First-principles data

According to GGA-PBEsol, As₄BaO₁₆SrZr₂ in C2/m (+1.2% shear strain between [010] and [001]) (remark: doubtful: the differences between the cells may be largely numerical noise or rounding) has a CBM effective mass of 0.89 m_0.

According to WC, MgCd4Se5 in I-4 has a CBM effective mass of 0.08 m_0.